Computed values

GGA-PBEsol run on rutile germanium(IV) oxide in P4₂/mnm finished: average electron effective mass = 0.23 mₑ
GGA-PBEsol run on lead bismuth vanadium oxide Pb₂BiVO₆ in Amm2 finished: average electron effective mass = 0.75 mₑ
GGA-PBEsol run on ordered K₀.₅Na₀.₅Ta₀.₅Nb₀.₅O₃ in Pmmm finished: average electron effective mass = 0.39 mₑ
rSCAN run on ordered InP₀.₄As₀.₆ in Imm2 finished: average electron effective mass = 0.03 mₑ
PBE+D3 run on α-sodium aluminum dioxide, uniaxial ε_[1-100] = +1%, ε_⊥ = 0 finished: average electron effective mass = 0.39 mₑ
LDA run on Hf₃S₅Se in P3m1 finished: average electron effective mass = 0.51 mₑ
LDA run on ordered Ca₃P₀.₅As₁.₅ in R-3m finished: average electron effective mass = 0.57 mₑ
GLLB-SC run on SnSi₅C₆ in C2, P = 10 GPa finished: average electron effective mass = 0.31 mₑ
GFN1-xTB (tight binding) run on B₆N₅As in R32 finished: average electron effective mass = 0.85 mₑ
GGA-PBEsol run on B1 sodium iodide, [111] axis strained uniaxially by -1.5% finished: average electron effective mass = 0.26 mₑ
GGA-PBE run on Cd₃Zn₃S₄Se₂ in P3m1, (0001) biaxial strain, ε_∥ = -3%, ε_⊥ = 0 finished: average electron effective mass = 0.12 mₑ
r2SCAN+rVV10 run on lead zirconium titanium oxide Pb₃ZrTi₂O₉ in Cmm2, [010], [100] shear strain component = +6.75% (remark: doubtful) finished: average electron effective mass = 1.26 mₑ
r²SCAN run on strontium bismuth tantalum oxide Sr₂BiTaO₆ in Pmm2, P = 2 GPa (remark: doubtful) finished: average electron effective mass = 2.66 mₑ
GLLB-SC run on gallium aluminum nitride Ga₂AlN₃ in P3m1, P = 9 GPa finished: average electron effective mass = 0.27 mₑ
GGA-PBE run on BaSrZrPbO₆ in Pmmm finished: average electron effective mass = 0.29 mₑ
LDA run on Sc₂Ge₂Te₅ in P-3m1, (0001) biaxial strain, ε_∥ = -3%, ε_⊥ = 0 finished: average electron effective mass = 0.54 mₑ